{"compound": "Al3Nb", "space_group": "I4/mmm, no. 139", "system": "tetragonal D0_22, Nb excess of 0.2 at.%", "method": "r2SCAN + transition-state theory with r2SCAN vibrations", "remark": "this method missed its lab check on diffusion in compounds; leaves out a mechanism that could be faster; uses lower magnetic states in which it wasn't relaxed; a lower path may exist", "Arrhenius activation energy at 300 °C of the net-transport (not tracer) diffusivity of whole formula units (along c) [eV]": 2.93, "log10 of the net-transport (not tracer) diffusivity of whole formula units in cm²/s at 100 °C (along c)": -42.7, "log10 of the net-transport (not tracer) diffusivity of whole formula units in cm²/s at 300 °C (along c)": -28.9, "log10 of the net-transport (not tracer) diffusivity of whole formula units in cm²/s at 400 °C (along c)": -25.1, "prefactor of the net-transport (not tracer) diffusivity of whole formula units (along c) [cm²/s]": 0.0007, "activation volume of the net-transport (not tracer) diffusivity of whole formula units (along c) [atomic volumes]": 0.87}
{"compound": "RhSi", "space_group": "Pnma, no. 62", "system": "stoichiometric composition", "method": "RPBE + transition-state theory with r2SCAN vibrations", "remark": "the same calculation in r2SCAN missed its lab check on diffusion in compounds; a lower path may exist", "Arrhenius activation energy at 300 °C of the net-transport (not tracer) diffusivity of whole formula units (along c) [eV]": 4.83, "log10 of the net-transport (not tracer) diffusivity of whole formula units in cm²/s at 100 °C (along c)": -62.0, "log10 of the net-transport (not tracer) diffusivity of whole formula units in cm²/s at 300 °C (along c)": -39.3, "log10 of the net-transport (not tracer) diffusivity of whole formula units in cm²/s at 400 °C (along c)": -33.0}
{"compound": "Ni5Al3", "space_group": "Cmmm, no. 65", "system": "off-stoichiometric with 0.2 at% extra Al, axes chosen so that a < b", "method": "RPBE + transition-state theory with r2SCAN vibrations", "remark": "the same calculation in r2SCAN missed its lab check on diffusion in compounds; a lower path may exist", "Arrhenius activation energy at 300 °C of the net-transport (not tracer) diffusivity of whole formula units (along c) [eV]": 2.62, "log10 of the net-transport (not tracer) diffusivity of whole formula units in cm²/s at 100 °C (along c)": -35.9, "log10 of the net-transport (not tracer) diffusivity of whole formula units in cm²/s at 300 °C (along c)": -24.1, "log10 of the net-transport (not tracer) diffusivity of whole formula units in cm²/s at 400 °C (along c)": -20.7}
{"compound": "Os2Al3", "space_group": "I4/mmm, no. 139", "system": "stoichiometric composition", "method": "PBEsol + transition-state theory with r2SCAN vibrations", "remark": "the same calculation in r2SCAN missed its lab check on diffusion in compounds; a lower path may exist; uses lower magnetic states in which it wasn't relaxed", "Arrhenius activation energy at 300 °C of the net-transport (not tracer) diffusivity of whole formula units (in the basal plane) [eV]": 4.22, "log10 of the net-transport (not tracer) diffusivity of whole formula units in cm²/s at 100 °C (in the basal plane)": -59.1, "log10 of the net-transport (not tracer) diffusivity of whole formula units in cm²/s at 300 °C (in the basal plane)": -39.3, "log10 of the net-transport (not tracer) diffusivity of whole formula units in cm²/s at 400 °C (in the basal plane)": -33.8}
{"compound": "Al3Zr", "space_group": "I4/mmm, no. 139", "system": "stoichiometric compound, Al3Zr-type (D0_23) structure", "method": "RPBE + transition-state theory with r2SCAN vibrations", "remark": "the same calculation in r2SCAN missed its lab check on diffusion in compounds; may not be converged with the cell's size; a lower path may exist", "Arrhenius activation energy at 300 °C of the net-transport (not tracer) diffusivity of whole formula units (along c) [eV]": 4.88, "log10 of the net-transport (not tracer) diffusivity of whole formula units in cm²/s at 100 °C (along c)": -64.7, "log10 of the net-transport (not tracer) diffusivity of whole formula units in cm²/s at 300 °C (along c)": -41.7, "log10 of the net-transport (not tracer) diffusivity of whole formula units in cm²/s at 400 °C (along c)": -35.3}
{"compound": "HfSi2", "space_group": "Cmcm, no. 63", "system": "off-stoichiometric, +0.2 at.% Hf", "method": "RPBE + transition-state theory with r2SCAN vibrations", "remark": "the same calculation in r2SCAN missed its lab check on diffusion in compounds; a lower path may exist", "Arrhenius activation energy at 300 °C of the net-transport (not tracer) diffusivity of whole formula units (along c) [eV]": 2.48, "log10 of the net-transport (not tracer) diffusivity of whole formula units in cm²/s at 100 °C (along c)": -38.8, "log10 of the net-transport (not tracer) diffusivity of whole formula units in cm²/s at 300 °C (along c)": -27.1, "log10 of the net-transport (not tracer) diffusivity of whole formula units in cm²/s at 400 °C (along c)": -23.9}